{"compound": "La2CrO5", "space_group": "Pnma", "method": "r2SCAN+U", "electron density of states mass [m_e]": 16, "effective density of conduction states at 300 K [per cm³]": 1.6e+21, "distance to the next conduction band of its spin [eV]": 0.00, "hole mass [m_e]": 2.7, "hole density of states mass [m_e]": 14, "effective density of valence states at 300 K [per cm³]": 1.3e+21}
{"compound": "Li2CaCeTe4", "space_group": "P2/m", "method": "r2SCAN+rVV10", "electron density of states mass [m_e]": 41, "effective density of conduction states at 300 K [per cm³]": 6.6e+21, "distance to the next conduction band [eV]": 0.00, "hole mass [m_e]": 1.2, "hole density of states mass [m_e]": 3.2, "effective density of valence states at 300 K [per cm³]": 1.4e+20}
{"compound": "CdMnSe2", "space_group": "P3m1", "method": "r2SCAN+rVV10", "electron density of states mass [m_e]": 0.20, "effective density of conduction states at 300 K [per cm³]": 2.2e+18, "distance to the next conduction band of its spin [eV]": 0.72, "hole mass [m_e]": 1.8, "hole density of states mass [m_e]": 2.5, "effective density of valence states at 300 K [per cm³]": 9.6e+19}
{"compound": "Sr2CuO2F", "space_group": "R-3m", "method": "DFT-r2SCAN", "electron density of states mass [m_e]": 0.89, "effective density of conduction states at 300 K [per cm³]": 2.1e+19, "distance to the next conduction band [eV]": 2.34, "hole mass [m_e]": 20, "hole density of states mass [m_e]": 29, "effective density of valence states at 300 K [per cm³]": 3.9e+21}
{"compound": "Rb2NbCl6", "space_group": "Fm-3m", "method": "r2SCAN+rVV10", "electron density of states mass [m_e]": 2.6, "effective density of conduction states at 300 K [per cm³]": 1.1e+20, "distance to the next conduction band of its spin [eV]": 0.00, "distance to the conduction bottom of the other spin [eV]": 0.46, "hole mass [m_e]": 5.9, "hole density of states mass [m_e]": 8.4}
{"compound": "Rb3Pr2PmO6", "space_group": "C2/m", "method": "DFT-r2SCAN", "electron density of states mass [m_e]": 1.4, "effective density of conduction states at 300 K [per cm³]": 3.9e+19, "distance to the next conduction band [eV]": 0.72, "hole mass [m_e]": 3.4, "hole density of states mass [m_e]": 11, "effective density of valence states at 300 K [per cm³]": 9.7e+20}
{"compound": "MgP3O9", "space_group": "Cc", "method": "DFT-r2SCAN", "electron density of states mass [m_e]": 8.1, "effective density of conduction states at 300 K [per cm³]": 5.8e+20, "distance to the next conduction band of its spin [eV]": 0.00, "hole mass [m_e]": 27, "hole density of states mass [m_e]": 13, "effective density of valence states at 300 K [per cm³]": 1.2e+21}
{"compound": "Mn3Fe(PO4)4", "space_group": "Cm", "method": "r2SCAN+U", "electron density of states mass [m_e]": 4.4, "effective density of conduction states at 300 K [per cm³]": 2.3e+20, "distance to the next conduction band of its spin [eV]": 0.25, "distance to the conduction bottom of the other spin [eV]": 0.00, "hole mass [m_e]": 2.0, "hole density of states mass [m_e]": 3.5}